Simulation summary

We ran GGA-PBEsol on the Sn_{Al} defect (site 3 of 5) in Ba2Al7Ge (P-4m2) (1 in 28) and found that its energy of substitution is -0.23 eV.

When the (101) surface of Ca4PtAu (P4/mmm) (16.2 Å film) is calculated with HSE, the vacuum work function is 2.72 eV.

We ran HSE on a neutral Mg-on-Pd antisite in BaMg4Pd (Pmma) (24-atom cell, from the pure elements) (remark: doubtful: it includes the strain energy of another functional's geometry) and found that its E_f is 2.45 eV.

When FePd6Cu2 (Fmmm) is calculated with PBEsol+DMFT, the largest screened d-shell local moment in the paramagnetic phase is 2.986 Bohr magnetons and the largest instantaneous d-electron local moment is 3.095 Bohr magnetons.